First-principles data

With DD-RSH-CAM, with the vacuum from r2SCAN+rVV10, we obtain for a (0001)-oriented surface of CdCl2-type MgCl2 an IP (DD-RSH-CAM) of 10.24 eV and an electron affinity χ calculated with DD-RSH-CAM of 1.22 eV.